Simulation summary

- Ti2FePd9 (space group P4/mmm): EAM (force field) c44 61.34 GPa, ν_H 0.384, isotropic aggregate V_P 4.550 km s⁻¹, polycrystalline shear wave velocity 1.973 km s⁻¹, θ_D from elastic constants 268.3 K
- Mg2Cd2ZnS5 (space group R3m): MACE-MPA-0 (machine-learned potential) c44 28.10 GPa, ν_H 0.343, isotropic aggregate V_P 4.891 km s⁻¹, polycrystalline shear wave velocity 2.390 km s⁻¹, θ_D from elastic constants 300.5 K
- Pb3Sn3S2Se4 (space group P-3m1): GGA-PBEsol c44 50.66 GPa, ν_H 0.265, isotropic aggregate V_P 3.731 km s⁻¹, polycrystalline shear wave velocity 2.109 km s⁻¹, θ_D from elastic constants 234.8 K
- Sr3Ta2TiO9 (space group P-3m1): MACE-MPA-0 (machine-learned potential) c44 97.36 GPa, ν_H 0.294, isotropic aggregate V_P 6.386 km s⁻¹, polycrystalline shear wave velocity 3.451 km s⁻¹, θ_D from elastic constants 486.6 K